With PBEsol, we obtain for FrMgI3 in P63/mmc an electron effective mass of 0.44 m_e.